Calculated properties

[r²SCAN on r²SCAN+rVV10 geometries] bare Si(111), with adatoms and rest atoms (2×2), Ga atom (in C2H6Ga; bonded to 2 C, and to Si of the surface) of reacted GaMe3 (split into C2H6Ga (on Si) and CH3 (on Si)), coverage 0.65 per nm² (remark: the real surface's full reconstruction is left out; other products may be lower): Ga Bader charge (ground state) = 0.95 e, final-state partial charge on Ga from Bader analysis, including the charge of the core hole = 0.86 e, Bader electrons gained by the adsorbate upon core-hole creation (overestimates the charge transfer) = 0.74
[DFT-r2SCAN] tetragonal NbAl₃ [I4/mmm, tetragonal], Ga diffusing by the vacancy mechanism, on Al's site, paired with a vacancy of Al: QTAIM (Bader) net atomic charge of Ga at the saddle point = -0.83 e, μ(Ga) at the transition state = 0 μ_B, transition-state relaxation volume = -1.4 Å3, d_min(Ga-Al) at the TS = 2.69 Å, d_min(Ga-Nb) at the TS = 2.83 Å
[r²SCAN on r²SCAN+rVV10 geometries] AlN(10-10) with one OH on each surface Al atom and one H on each surface N atom, Ga atom (bonded to 3 C, and to O of the surface) of intact adsorbed GaMe3, coverage 1.08 per nm² (remark: the surface is metastable, as it has a lower form): Ga Bader charge (ground state) = 1.34 e, final-state partial charge on Ga from Bader analysis, including the charge of the core hole = 1.62 e, Bader electrons gained by the adsorbate upon core-hole creation (overestimates the charge transfer) = 0.12
[DFT-r2SCAN] cubic GaAs, Zn_Ga-B_Ga associate, charge -1: Bader charge of one Ga atom 4.4 Å from the defect center = 0.66 e, mean Bader charge on 2 Ga atoms at 4.5 Å from the defect centre = 0.66 e, mean Bader charge on 2 Ga atoms at 5.2 Å from the defect centre = 0.66 e, mean Bader charge on 2 Ga atoms at 5.3 Å from the defect centre = 0.66 e
[DFT-r2SCAN] 4H-SiC [P6₃mc, hexagonal], P_Si-Ga_Si associate, 4H polytype, charge 0, on the Si site with 4 C at 1.89 to 1.90 Å and the Si site with 4 C at 1.88 to 1.89 Å, atom: Ga with 4 C at 1.99 to 2.03 Å, part of the defect: net Bader charge on Ga in the ground state = 1.25 e